Computed values

- amorphous gallium zinc oxide with an atomic Ga:Zn ratio of 2:1, Ga atom (bonded to 4 O at 1.81 to 1.87 Å) (the highest in coupling of 3 such), pristine, quenched model 5: r²SCAN (remark: such values missed their lab check; a learned potential made the glass) gallium-71 quadrupolar coupling C_Q 16.6 MHz, EFG asymmetry parameter η 0.14
- amorphous Ga2O3, Ga atom (bonded to 5 O at 1.89 to 2.16 Å) (the higher in coupling of 2 such), pristine, quenched model 6: HSE06 on r2SCAN geometries (remark: such values missed their lab check; a learned potential made the glass) gallium-71 quadrupolar coupling C_Q 20.4 MHz
- amorphous Ga-Zn oxide (Ga:Zn = 1:1), Ga atom (bonded to 4 O; 3.20 Å from the defect) at an O vacancy (charge +2; the missing O was bonded to 2 Ga and 1 Zn; nearest metals Zn at 1.8 Å, Ga at 2.0 Å, Ga at 2.4 Å, Ga at 3.0 Å and Zn at 3.2 Å): LAK on r2SCAN geometries (remark: such values missed their lab check; a learned potential made the glass) gallium-71 quadrupolar coupling C_Q 22.4 MHz
- amorphous gallium zinc oxide with an atomic Ga:Zn ratio of 5:1, Ga atom (bonded to 5 O; to 6 O without the defect; 3.30 Å from the defect) at an O vacancy (charge 0; the missing O was bonded to 3 Ga; nearest metals Ga at 1.4 Å, Ga at 1.6 Å, Ga at 2.6 Å, Ga at 3.3 Å and Ga at 3.3 Å): HSE06 on r2SCAN geometries (remark: such values missed their lab check; a learned potential made the glass; includes a lasting rearrangement of the glass; the sign means little, as η is near 1) gallium-71 quadrupolar coupling C_Q 22.0 MHz
- amorphous indium gallium oxide with an atomic In:Ga ratio of 1:1, Ga atom (bonded to 4 O; 2.43 Å from the defect) at interstitial H (charge +1; as a hydroxyl; nearest metals Ga at 2.4 Å, Ga at 2.5 Å, Ga at 2.5 Å, Ga at 2.6 Å and In at 3.2 Å): r²SCAN (remark: such values missed their lab check; a learned potential made the glass) gallium-71 quadrupolar coupling C_Q 27.3 MHz, EFG asymmetry parameter η 0.32
- amorphous indium gallium oxide with an atomic In:Ga ratio of 1:2, Ga atom (bonded to 4 O; 3.25 Å from the defect) at interstitial H (charge -1; as a hydroxyl; nearest metals Ga at 2.5 Å, In at 2.7 Å, Ga at 3.1 Å, In at 3.2 Å and Ga at 3.2 Å): HSE06 on r2SCAN geometries (remark: such values missed their lab check; a learned potential made the glass; the structure isn't a minimum in HSE06; metals trap two of the electrons, and in HSE06 such forms are almost never as stable as charge +1; includes a lasting rearrangement of the glass; the sign means little, as η is near 1) gallium-71 quadrupolar coupling C_Q -13.4 MHz
- amorphous In-Ga-Zn oxide (In:Ga:Zn = 1:4:1), Ga atom (bonded to 4 O at 1.82 to 1.87 Å), defect-free, quenched sample 3: r²SCAN (remark: such values missed their lab check; a learned potential made the glass) gallium-71 quadrupolar coupling C_Q 15.9 MHz, EFG asymmetry parameter η 0.75
- a-In–Ga–Zn–O with cation ratio In:Ga:Zn = 3:1:1, Ga atom (bonded to 4 O at 1.82 to 1.89 Å) (the lower in coupling of 2 such), pristine, quenched model 8: r²SCAN (remark: such values missed their lab check; a learned potential made the glass) gallium-71 quadrupolar coupling C_Q -18.3 MHz, EFG asymmetry parameter η 0.34
- a-In–Ga–Zn–O with cation ratio In:Ga:Zn = 1:3:6, Ga atom (bonded to 4 O; 2.67 Å from the defect) at interstitial H (charge -1; as a hydroxyl; nearest metals Zn at 2.6 Å, Zn at 2.6 Å, Zn at 2.6 Å, Ga at 2.7 Å and Zn at 2.7 Å): HSE06 on r2SCAN geometries (remark: such values missed their lab check; a learned potential made the glass; metals trap two of the electrons, and in HSE06 such forms are almost never as stable as charge +1; includes a lasting rearrangement of the glass) gallium-71 quadrupolar coupling C_Q -18.2 MHz
- a-In–Ga–Zn–O with cation ratio In:Ga:Zn = 2:1:2, Ga atom (bonded to 4 O; 3.94 Å from the defect) at an O vacancy holding one H (charge +1; as H on metal; the missing O was bonded to 2 In and 1 Zn; nearest metals In at 2.0 Å, Zn at 2.1 Å, In at 2.1 Å, Zn at 2.9 Å and Ga at 3.6 Å): LAK on r2SCAN geometries (remark: such values missed their lab check; a learned potential made the glass) gallium-71 quadrupolar coupling C_Q -17.4 MHz
- amorphous indium gallium oxide with an atomic In:Ga ratio of 1:5, Ga atom (bonded to 4 O; 3.87 Å from the defect) at an O vacancy holding two H (charge 0; as two H on metals; the missing O was bonded to 3 Ga; nearest metals Ga at 1.9 Å, Ga at 2.0 Å, Ga at 2.1 Å, Ga at 3.7 Å and Ga at 3.9 Å): HSE06 on r2SCAN geometries (remark: such values missed their lab check; a learned potential made the glass) gallium-71 quadrupolar coupling C_Q 24.6 MHz
- a-In–Ga–Zn–O with cation ratio In:Ga:Zn = 3:2:1, Ga atom (neighbours O at 1.86, 1.87 and 1.88 Å; H at 1.57 Å; nearest metal Zn at 3.15 Å; 1.57 Å from the defect) at an O vacancy with one H 3.5 Å away (charge -1; as H on metal; the missing O was bonded to 1 Ga and 3 Zn; the metals nearest to the vacant site are Zn at 1.5 Å, Ga at 1.7 Å, Zn at 2.0 Å, In at 3.3 Å and Ga at 3.5 Å): HSE06 on r2SCAN geometries (remark: such values missed their lab check; a learned potential made the glass; metals trap two of the electrons, and in HSE06 such forms are almost never as stable as charge +1) gallium-71 quadrupolar coupling C_Q -15.2 MHz, EFG asymmetry parameter η 0.79
- amorphous In-Ga-Zn oxide (In:Ga:Zn = 2:3:1), Ga atom (bonded to 4 O; 3.97 Å from the defect) at interstitial H (charge -1; as H on metal; nearest metals Zn at 1.6 Å, Zn at 1.8 Å, In at 2.6 Å, Ga at 3.1 Å and Ga at 3.4 Å): r²SCAN (remark: such values missed their lab check; a learned potential made the glass; usually not the lowest form at this charge; includes a lasting rearrangement of the glass) gallium-71 quadrupolar coupling C_Q 13.8 MHz, EFG asymmetry parameter η 0.83
- amorphous gallium zinc oxide with an atomic Ga:Zn ratio of 1:2, Ga atom (bonded to 5 O; to 4 O without the defect; 3.69 Å from the defect) at an O vacancy holding one H (charge +1; as H on metal; the missing O was bonded to 2 Ga and 1 Zn; nearest metals Ga at 2.1 Å, Zn at 2.3 Å, Ga at 2.4 Å, Ga at 3.0 Å and Zn at 3.2 Å): LAK on r2SCAN geometries (remark: such values missed their lab check; a learned potential made the glass; includes a lasting rearrangement of the glass) gallium-71 quadrupolar coupling C_Q -18.1 MHz
- amorphous In-Ga-Zn oxide (In:Ga:Zn = 1:3:2), Ga atom (bonded to 4 O; 2.78 Å from the defect) at an O vacancy (charge +2; the missing O was bonded to 2 In and 1 Ga; nearest metals In at 2.2 Å, Ga at 2.8 Å, In at 3.0 Å, Zn at 3.2 Å and Ga at 3.3 Å): LAK on r2SCAN geometries (remark: such values missed their lab check; a learned potential made the glass) gallium-71 quadrupolar coupling C_Q 26.1 MHz
- amorphous indium gallium oxide with an atomic In:Ga ratio of 2:1, Ga atom (bonded to 4 O at 1.81 to 1.86 Å), pristine, quenched model 5: HSE06 on r2SCAN geometries (remark: such values missed their lab check; a learned potential made the glass) gallium-71 quadrupolar coupling C_Q 18.6 MHz